AlPdLa (#62) was studied in HSE06, where its density of states within about 0.4 eV of the Fermi energy equals 0.320 states/eV per atom.
Within PBEsol, NiCsO2 (#63) (spins alternating (010) planes) is found to have a magnetic moment per atom of 0.00 Bohr magnetons per atom.
BiSbSe3 (#9) was studied in MACE-MPA-0 (machine-learned potential) (remark: doubtful: it relaxed to a cell whose proportions differ from the given one's by over 8%), where its formation energy equals -0.26 eV/atom.
Cu3LiNa2Ge6 (#155) was studied in PBEsol, where its volume equals 21.0 Å³/atom.